crystal, space group, system, theory, remark, result
β-Ga2O3, -, "vacancy-nitrogen pair (V_Ga–N_O), charge state -1, S = 1/2, at the Ga site coordinated by 4 O (mean bond length 1.84 Å) and the O site coordinated by 3 Ga (mean bond length 1.87 Å), approximately C1 symmetry", r²SCAN on HSE06 geometries, this charge is never the stable one, N↑ − N↓ summed over all Ga atoms 0.02 electrons; N↑ − N↓ summed over all N atoms 0.66 electrons; N↑ − N↓ summed over all O atoms 0.32 electrons
ZnGaInO4, No. 10, "vacancy-tungsten pair (V_In–W_In), row-ordered Ga/Zn, charge state +1, S = 1/2, at the In site (6 O, average distance 2.19 Å) and the In site (6 O, average distance 2.19 Å), approximately C1 symmetry", PBEsol on HSE06 geometries, -, N↑ − N↓ summed over all Ga atoms 0.00 electrons; N↑ − N↓ summed over all In atoms -0.01 electrons; N↑ − N↓ summed over all O atoms 0.95 electrons; N↑ − N↓ summed over all W atoms 0.00 electrons; N↑ − N↓ summed over all Zn atoms 0.06 electrons
GaN, -, "antisite gallium on the nitrogen sublattice (Ga_N), net charge -1, electron spin 1/2, roughly Cs local symmetry", HSE06, -, N↑ − N↓ summed over all Ga atoms 0.68 electrons; N↑ − N↓ summed over all N atoms 0.33 electrons